DFT results

CH3CH2I* dissociation to CH3CHI* + H* on O/Mo(110) with 10.7 O atoms/nm², 1.12 nm² cell by rev-vdW-DF2 (remark: this method missed its lab check on clean surfaces' barriers; the layer has a lower arrangement that the search missed; the layer rearranges into a higher form than its reference, and a lower one may exist; any barrier to entering the layer is left out; further bonds break past the saddle) -> energy of the transition state relative to the gas-phase reactant -0.06 eV
indium phosphide (InP), Cd_In-H_i pair, charge 0, atom: Cd with 1 H at 2.14 Å and 3 P at 2.48 Å, part of the defect by PBEsol ΔSCF on r2SCAN geometries (remark: such values missed their lab check, which had only other elements; one k-point can split like atoms by about 0.3 eV) -> core-level Cd 3d binding-energy shift (relative to Cd on In's site at charge -1) 0.79 eV